Calculated properties

At the TASK level, SrMoS4 (I41/amd) ((001) in-plane biaxial strain of +1.5%) shows a calculated direct band gap of 1.823 eV.
At the r²SCAN level, Y2Ni3 (Cmce) (cell parameters taken from Sc2Ni3) shows a compression modulus of 184 GPa.